Computed values

CsAgBiCl6 (C2), (100) surface, 10.7 Å film by r2SCAN+rVV10 (remark: doubtful: the cells may differ in a second way, such as a distortion that only some of them made, so their differences needn't come from the stated change) → work function φ 6.3 eV
ScRuNiZn(110) (F-43m, No. 216), 8.6 Å thick film by PBEsol → work function φ 4.0 eV
LaIrAl(010) (Pnma, No. 62), 4.2 Å thick film by optPBE-vdW → work function φ 2.6 eV
NpRu2Si2 (I4/mmm), (100) surface, 4.1 Å film by PBEsol → work function φ 4.6 eV
Ru3CoAl4 (I4/mmm), (100) surface, 4.2 Å film by r2SCAN+rVV10 → work function φ 4.8 eV
LaRu2GeN(100) (Cmcm, No. 63), 5.9 Å thick film by rev-vdW-DF2 → work function φ 4.1 eV
CaLa4N4(001) (I4/m, No. 87), 5.3 Å thick film by r2SCAN (remark: doubtful) → work function φ 2.4 eV
Zr2NbPd(110) (P4/mmm, No. 123), 9.5 Å thick film by v2-sregTM → work function φ 4.1 eV
Ru2Si(100) (C2/m, No. 12), 4.9 Å thick film by HSE06 → work function φ 4.0 eV
FeCoPdNi(110) (P4mm, No. 99), 7.2 Å thick film by PBEsol → work function φ 4.8 eV
Pd2Al(001) (Pnma, No. 62), 3.9 Å thick film by r2SCAN → work function φ 4.5 eV
Sc4C2F3, P substituting for C in a sheet, 1/8 substitution by r2SCAN (remark: doubtful) → work function φ 3.6 eV
FePdNi3 (P-1), (100) surface, 8.2 Å film by HSE12s → work function φ 4.1 eV
HfNiGe(100) (Pnma, No. 62), 12.9 Å thick film by r2SCAN → work function φ 4.6 eV
TiRhCu2(100) (I4/mmm, No. 139), 3.6 Å thick film by PBEsol → work function φ 4.3 eV
CoPtNiAl(11-20) (R3m, No. 160), 6.7 Å thick film by HSE06 (remark: doubtful) → work function φ 4.6 eV